Calculated properties

AgSn2Te3 (space group Immm) | r2SCAN+rVV10 | lowest antisite pair formation energy: 0.23 eV
Mn3Al2B2 (space group Cmmm) | DFT-r2SCAN | lowest antisite pair formation energy: 1.28 eV